First-principles data

## 2H-carborundum
r2SCAN results
remark: doubtful: it includes the strain energy of another functional's geometry
energy relative to the P3m1 structure: 2.99 meV/atom